Simulation summary

## amorphous SiO2 with 4.1 OH/nm², reaction Mo(cht)(CO)3 → Mo(cht)(CO)2* + CO (Mo(cht)(CO)3 = tricarbonyl(cycloheptatriene)molybdenum) at a full inhibitor layer of acetic acid (bound by AcOH + OH* → C2H3O2* + H2O; 3.4 per nm²), less one molecule per cell,, 1.45 nm² surface unit cell, gas-phase pressure of 10 Pa
transition-state theory on HSE06-D3(BJ)//r²SCAN+rVV10 results
remark: not checked against measurements; from a constrained structure, not a true saddle; one patch of a glass that a learned potential made; the slab has a lower form; with estimated vibrations
log10 of the net rate per site in s⁻¹ at 150 °C, for this reaction in the absence of competing ones: -19.7
log10 of the net rate per site in s⁻¹ at 250 °C, for this reaction in the absence of competing ones: -16.1
log10 of the net rate per site in s⁻¹ at 350 °C, for this reaction in the absence of competing ones: -13.7

## bare Cu(111), reaction Ru(EtCp)2 → C14H17Ru* + H* (by C-H scission; Ru(EtCp)2 = bis(ethylcyclopentadienyl)ruthenium) at a full inhibitor layer of 3-hexyne (bound by hexyne → C6H9* + ½ H2; 2.7 per nm²), less one molecule per cell,, 1.48 nm² cell, gas at 10 Pa
transition-state theory on rev-vdW-DF2//r²SCAN+rVV10 results
remark: not checked against measurements; assumes that the H is carried off; the inhibitors move aside, over an unknown barrier; with estimated vibrations
log10 of the net rate per site in s⁻¹ at 150 °C, for this reaction in the absence of competing ones: -9.6
log10 of the net rate per site in s⁻¹ at 250 °C, for this reaction in the absence of competing ones: -7.9
log10 of the net rate per site in s⁻¹ at 350 °C, for this reaction in the absence of competing ones: -6.7

## amorphous Al2O3 with 7.2 OH per nm², reaction Mo(CO)6 → Mo(CO)5* + CO at a full inhibitor layer of butyltrihydroxysilane (bound by Si(nBu)(OH)3 + OH* → SiC4H11O3* + H2O; 3.6 per nm²), less one molecule per cell,, 1.11 nm² cell, gas at 10 Pa
transition-state theory on optB88-vdW//r²SCAN+rVV10 results
remark: not checked against measurements; one patch of a glass that a learned potential made; the slab has a lower form; with estimated vibrations
log10 of the net rate per site in s⁻¹ at 150 °C, for this reaction in the absence of competing ones: -17.2
log10 of the net rate per site in s⁻¹ at 250 °C, for this reaction in the absence of competing ones: -13.9
log10 of the net rate per site in s⁻¹ at 350 °C, for this reaction in the absence of competing ones: -11.7

## amorphous HfO2 with 6.7 OH/nm², reaction O-H* + Hf(OtBu)4 → O-Hf(OtBu)3* + tBuOH (Hf(OtBu)4 = tetrakis(tert-butoxo)hafnium) at a full inhibitor layer of butylphosphonic acid (bound by BuPO3H2 + OH* → PC4H10O3* + H2O; 3.3 per nm²), 1.19 nm² surface unit cell, gas-phase pressure of 10 Pa
transition-state theory on HSE06-D3(BJ)//r²SCAN+rVV10 results
remark: not checked against measurements; crowded by its periodic images; from a constrained structure, not a true saddle; one patch of a glass that a learned potential made; other bonds change too; the final products' energy is unknown; with estimated vibrations
log10 of the net rate per site in s⁻¹ at 150 °C, for this reaction in the absence of competing ones: -83.9
log10 of the net rate per site in s⁻¹ at 250 °C, for this reaction in the absence of competing ones: -69.4
log10 of the net rate per site in s⁻¹ at 350 °C, for this reaction in the absence of competing ones: -59.6

## bare (100) face of TiN, reaction Ru(tmm)(CO)3 → Ru(tmm)(CO)2* + CO* (Ru(tmm)(CO)3 = tricarbonyl(trimethylenemethane)ruthenium) at a full inhibitor layer of aniline (bound by aniline → C6H6N* + ½ H2; 4.5 per nm²), 1.78 nm² surface unit cell, gas-phase pressure of 10 Pa
transition-state theory on rev-vdW-DF2//r²SCAN+rVV10 results
remark: not checked against measurements; from a constrained structure, not a true saddle; its electronic state is in doubt; the final products' energy is unknown; the inhibitors move aside, over an unknown barrier; with estimated vibrations
log10 of the net rate per site in s⁻¹ at 150 °C, for this reaction in the absence of competing ones: -57.8
log10 of the net rate per site in s⁻¹ at 250 °C, for this reaction in the absence of competing ones: -47.2
log10 of the net rate per site in s⁻¹ at 350 °C, for this reaction in the absence of competing ones: -40.0

## Si(100)-(2×1), with one H on each dimer atom, reaction [C4H9O3P]H* + Hf(NMe2)4 → [C4H9O3P]Hf(NMe2)3* + HNMe2 (Hf(NMe2)4 = tetrakis(dimethylamido)hafnium) at a full inhibitor layer of butylphosphonic acid (bound by BuPO3H2 + H* → PC4H10O3* + H2; 5.1 per nm²), 1.18 nm² cell, gas at 10 Pa
transition-state theory on r²SCAN+rVV10 results
remark: not checked against measurements; from a constrained structure, not a true saddle; the final products' energy is unknown; with estimated vibrations
log10 of the net rate per site in s⁻¹ at 150 °C, for this reaction in the absence of competing ones: -47.1
log10 of the net rate per site in s⁻¹ at 250 °C, for this reaction in the absence of competing ones: -39.1
log10 of the net rate per site in s⁻¹ at 350 °C, for this reaction in the absence of competing ones: -33.7

## bare W(110), reaction AlMe2(OiPr) → AlMe(OiPr)* + Me* (AlMe2(OiPr) = isopropoxodimethylaluminium), 1.13 nm² cell, gas at 10 Pa
transition-state theory on optB88-vdW//r²SCAN+rVV10 results
remark: r2SCAN+rVV10 missed its lab check on sticking probabilities; an unconfirmed saddle; the product can fall back, so it assumes a further step that takes 1 s; with estimated vibrations
log10 of the net rate per site in s⁻¹ at 150 °C, for this reaction in the absence of competing ones: 3.6
log10 of the net rate per site in s⁻¹ at 250 °C, for this reaction in the absence of competing ones: 3.0
log10 of the net rate per site in s⁻¹ at 350 °C, for this reaction in the absence of competing ones: 2.5
log10 of the net rate per site in s⁻¹ at 450 °C, for this reaction in the absence of competing ones: 2.2

## hydroxylated m-ZrO2(-111) with 4.5 bridging OH/nm², reaction C4H9O2* + H2O → C4H10O2 + OH* at a full inhibitor layer of butanal (bound by butanal + H* → C4H9O*; 3.0 per nm²), 1.33 nm² surface unit cell, gas-phase pressure of 10 Pa
transition-state theory on optB88-vdW//r²SCAN+rVV10 results
remark: r2SCAN+rVV10 missed its lab check on layers' densities and losses; a higher saddle may lie on the way
log10 of the net rate per site in s⁻¹ at 150 °C, for this reaction in the absence of competing ones: -12.0
log10 of the net rate per site in s⁻¹ at 250 °C, for this reaction in the absence of competing ones: -7.2
log10 of the net rate per site in s⁻¹ at 350 °C, for this reaction in the absence of competing ones: -4.9
log10 of the net rate per site in s⁻¹ at 450 °C, for this reaction in the absence of competing ones: -3.3

## amorphous WO3 with 4.1 OH per nm² (a model of tungsten's native oxide), reaction [C4H9S]* + MoCl5 → Cl* + [C4H9S]MoCl4 at a full inhibitor layer of butanethiol (bound by BuSH + OH* → C4H9S* + H2O; 4.1 per nm²), 1.46 nm² cell, gas at 10 Pa
transition-state theory on r²SCAN+rVV10 results
remark: not checked against measurements; a lower path may exist; a structure isn't fully relaxed; an unconfirmed saddle; one patch of a glass that a learned potential made; other bonds change too; with estimated vibrations
log10 of the net rate per site in s⁻¹ at 250 °C, for this reaction in the absence of competing ones: -4.3
log10 of the net rate per site in s⁻¹ at 400 °C, for this reaction in the absence of competing ones: -3.4
log10 of the net rate per site in s⁻¹ at 550 °C, for this reaction in the absence of competing ones: -2.8

## clean (001) surface of C54-type TiSi2, reaction MoO2(acac)2 → MoO(acac)2* + O* (with further changes of bonds; MoO2(acac)2 = bis(acetylacetonato)dioxomolybdenum), 1.57 nm² surface unit cell, gas-phase pressure of 10 Pa
transition-state theory on optB88-vdW//r²SCAN+rVV10 results
remark: r2SCAN+rVV10 missed its lab check on sticking probabilities; a higher saddle may lie on the way; includes a rearrangement of the surface; its electronic state is in doubt; other bonds change too; the slab has a lower form
log10 of the net rate per site in s⁻¹ at 150 °C, for this reaction in the absence of competing ones: 4.2
log10 of the net rate per site in s⁻¹ at 250 °C, for this reaction in the absence of competing ones: 4.1
log10 of the net rate per site in s⁻¹ at 350 °C, for this reaction in the absence of competing ones: 4.1
log10 of the net rate per site in s⁻¹ at 450 °C, for this reaction in the absence of competing ones: 4.0

## a-Si3N4 with an areal density of 4.3 per nm² for NH2 and 4.3 per nm² for NH, reaction [C5H7O2]* + Hf(MeCp)2Me2 → Me* + [C5H7O2]Hf(MeCp)2Me (Hf(MeCp)2Me2 = dimethylbis(methylcyclopentadienyl)hafnium) at a full inhibitor layer of acetylacetone (enol) (bound by Hacac + NH2* → C5H7O2* + NH3; 3.4 per nm²), 1.16 nm² surface unit cell, gas-phase pressure of 10 Pa
transition-state theory on HSE06-D3(BJ)//r²SCAN+rVV10 results
remark: not checked against measurements; from a constrained structure, not a true saddle; its edge-sharing tetrahedra may be unusually reactive; one patch of a glass that a learned potential made; the final products' energy is unknown; the slab has a lower form; with estimated vibrations
log10 of the net rate per site in s⁻¹ at 150 °C, for this reaction in the absence of competing ones: -47.4
log10 of the net rate per site in s⁻¹ at 250 °C, for this reaction in the absence of competing ones: -39.0
log10 of the net rate per site in s⁻¹ at 350 °C, for this reaction in the absence of competing ones: -33.2

## bare (0001) face of ruthenium, reaction HfI4 → HfI3* + I* at a full inhibitor layer of ethanol (bound by EtOH → C2H5O* + ½ H2; 5.7 per nm²), less one molecule per cell,, 1.57 nm² surface unit cell, gas-phase pressure of 10 Pa
transition-state theory on optB88-vdW//r²SCAN+rVV10 results
remark: not checked against measurements; from a constrained structure, not a true saddle; the inhibitors move aside, over an unknown barrier; the rate leaves out the wait in a deeper state, so may be far too fast; the top may be a constrained point on the way into the layer; with estimated vibrations
log10 of the net rate per site in s⁻¹ at 150 °C, for this reaction in the absence of competing ones: 3.8
log10 of the net rate per site in s⁻¹ at 250 °C, for this reaction in the absence of competing ones: 2.9
log10 of the net rate per site in s⁻¹ at 350 °C, for this reaction in the absence of competing ones: 2.2

## bare (110) face of molybdenum, reaction triazole → C2H3N3* (with its ring open; triazole = 1,2,4-triazole), 1.12 nm² surface unit cell, gas-phase pressure of 10 Pa
transition-state theory on optB88-vdW//r²SCAN+rVV10 results
remark: r2SCAN+rVV10 missed its lab check on sticking probabilities
log10 of the net rate per site in s⁻¹ at 150 °C, for this reaction in the absence of competing ones: 4.5
log10 of the net rate per site in s⁻¹ at 250 °C, for this reaction in the absence of competing ones: 4.4
log10 of the net rate per site in s⁻¹ at 350 °C, for this reaction in the absence of competing ones: 4.4
log10 of the net rate per site in s⁻¹ at 450 °C, for this reaction in the absence of competing ones: 4.4

## model native oxide of Cu: Cu2O(100), bridging OH coverage 5.6 per nm², reaction Ru(tmm)(CO)3 → Ru(tmm)(CO)2* + CO (Ru(tmm)(CO)3 = tricarbonyl(trimethylenemethane)ruthenium) at a full inhibitor layer of aniline (bound by aniline + OH* → C6H6N* + H2O; 4.2 per nm²), less one molecule per cell,, 1.43 nm² surface unit cell, gas-phase pressure of 10 Pa
transition-state theory on optB88-vdW//r²SCAN+rVV10 results
remark: not checked against measurements; from a constrained structure, not a true saddle; with estimated vibrations
log10 of the net rate per site in s⁻¹ at 150 °C, for this reaction in the absence of competing ones: -15.0
log10 of the net rate per site in s⁻¹ at 250 °C, for this reaction in the absence of competing ones: -12.4
log10 of the net rate per site in s⁻¹ at 350 °C, for this reaction in the absence of competing ones: -10.6